monoclinic BaSrIrAl in Cm, #8 | DFT-r2SCAN | Debye characteristic temperature from elastic data: 118.1 K
rhombohedral Zr2ZnN in R-3m, #166 | DFT-PBEsol | Debye characteristic temperature from elastic data: 388.5 K
Al4N3P in Pm | SevenNet-l3i5 (machine-learned potential) | Debye characteristic temperature from elastic data: 682.6 K
tetragonal Ca4GeS5 in I4, #79 | DFT-PBEsol | Debye characteristic temperature from elastic data: 424.4 K
monoclinic Hf4Zn2In5 in P2/m, #10 | DFT-r2SCAN | Debye characteristic temperature from elastic data: 289.3 K
monoclinic ZnCdHg3STe4 in Cm, #8 | Stillinger-Weber (force field) | Debye characteristic temperature from elastic data: 167.5 K
tetragonal SrCaMo2O8 in I-4, #82 | DFT-r2SCAN | Debye characteristic temperature from elastic data: 402.3 K
orthorhombic Mg5ZnGa6 in Immm, #71 | DFT-PBEsol | Debye characteristic temperature from elastic data: 276.6 K